- Cd2Ga2Se5 (space group P2_1): derived from G0W0@HSE06 widening of HSE06's gap by G0W0 0.49 eV
- Th2N2Te (space group I4/mmm): derived from G0W0@HSE06 widening of HSE06's gap by G0W0 0.23 eV